Task: estimate the r²SCAN result for tetragonal (P42/nmc) Hf0.5Zr0.5O2 with S on 3.12% of the anion sites (relaxed lattice parameters and positions (zero stress), one Hf$_{16}$Zr$_{16}$O$_{62}$S$_2$ SQS, no configurational averaging) (remark: the same calculation in r2SCAN+rVV10 missed its lab check; the tetragonal cell is distorted, and is tetragonal only on average; the cell is held, and may deform if free; functionals disagree widely).
Answer: tr(ε^S)/3 (static, relative) 35.0, smallest principal static relative permittivity, strain-clamped 19.6, intermediate principal component of the static permittivity tensor (clamped) 41.0 and largest principal low-frequency dielectric constant, clamped (fixed strain) 44.4

Task: estimate the LDA result for RP Ca$_2$HfO$_4$ ((001) film at -2% biaxial strain, space group Pbca, the ideal Ruddlesden-Popper cell's axes a ≤ b, single domain at 0 K and fixed strain) (remark: not checked against measurements).
Answer: orientationally averaged static dielectric constant 18.5, static dielectric constant perpendicular to the film 15.3, static κ along the a axis 20.1, total (electronic + ionic) dielectric constant along b 20.1 and zero-frequency relative permittivity for E ∥ c 15.3

Q: What does r²SCAN give for Co-doped monoclinic HfO$_2$ (P21/c) with Co on 9.38% of cation sites and charge-compensating vacancies on 4.69% of O sites (relaxed lattice parameters and positions (zero stress), one Hf$_{29}$Co$_3$O$_{61}$ SQS, no configurational averaging)?
A: The tr(ε^S)/3 (static, relative) is 16.7, the smallest principal static relative permittivity, strain-clamped is 14.7, the intermediate principal component of the static permittivity tensor (clamped) is 17.5 and the largest principal low-frequency dielectric constant, clamped (fixed strain) is 18.1.

Q: What does PBEsol give for polar orthorhombic (Pca21) ZrO$_2$ with Ti on 6.25% of the cation sites ((111) film, -1% biaxial strain, one Zr$_{30}$Ti$_2$O$_{64}$ SQS) (remark: not checked against measurements)?
A: The tr(ε^S)/3 (static, relative) is 27.4, the clamped out-of-plane dielectric constant of the film (static) is 28.2, the average high-frequency dielectric constant ε$_∞$ is 5.66, the long-axis (a) static dielectric constant, strain-clamped is 23.6, the low-frequency dielectric constant along [010], clamped cell is 30.1 and the static k value along the polar c axis at fixed strain is 28.6.

Task: estimate the r²SCAN+rVV10 result for the polar Pca2₁ phase of HfO$_2$ with 6.25 cat.% Mg and compensating vacancies on 3.12% of O sites (relaxed lattice parameters and positions (zero stress), one Hf$_{30}$Mg$_2$O$_{62}$ SQS, no configurational averaging).
Answer: tr(ε^S)/3 (static, relative) 20.6, long-axis (a) static dielectric constant, strain-clamped 18.2, low-frequency dielectric constant along [010], clamped cell 21.4 and static k value along the polar c axis at fixed strain 22.1

Task: estimate the PBEsol result for lanthanum-doped tetragonal Hf$_{0.5}$Zr$_{0.5}$O$_2$ (space group P42/nmc) with La on 6.25% of its cation sites and compensating vacancies on 1.56% of its O sites (relaxed lattice parameters and positions (zero stress), one Hf$_{15}$Zr$_{15}$La$_2$O$_{63}$ SQS, no configurational averaging) (remark: the same calculation in r2SCAN+rVV10 missed its lab check; the tetragonal cell is distorted, and is tetragonal only on average).
Answer: tr(ε^S)/3 (static, relative) 52.3, smallest principal static relative permittivity, strain-clamped 23.1, intermediate principal component of the static permittivity tensor (clamped) 45.7 and largest principal low-frequency dielectric constant, clamped (fixed strain) 88.3

Q: What does LDA give for polar orthorhombic (Pca21) HfO2 with Ca on 3.12% of the cation sites and compensating vacancies on 1.56% of the O sites ((001) film at +1% biaxial strain, one quasi-random Hf31CaO63 cell) (remark: not checked against measurements)?
A: The tr(ε^S)/3 (static, relative) is 21.9, the clamped out-of-plane dielectric constant of the film (static) is 22.0, the average high-frequency dielectric constant ε$_∞$ is 5.09, the long-axis (a) static dielectric constant, strain-clamped is 19.6, the low-frequency dielectric constant along [010], clamped cell is 24.0 and the static k value along the polar c axis at fixed strain is 22.0.

Task: estimate the r²SCAN+rVV10 result for tetragonal (P42/nmc) HfO2 with Si on 18.8% of the cation sites (stress-free, one quasi-random Hf26Si6O64 cell) (remark: this method missed its lab check; the tetragonal cell is distorted, and is tetragonal only on average).
Answer: tr(ε^S)/3 (static, relative) 23.4, smallest principal static relative permittivity, strain-clamped 18.4, intermediate principal component of the static permittivity tensor (clamped) 21.0 and largest principal low-frequency dielectric constant, clamped (fixed strain) 30.7